Simulation summary

| crystal | symmetry | system | functional | volume [Å³/atom] |
|---|---|---|---|---|
| tin germanide Sn3Ge7 | #160 | biaxial ε∥ = +0.75%, (0001) plane | PBEsol | 27.2 |
| ruthenium nickel silicide RuNi3Si8 | #65 | - | PBEsol | 13.5 |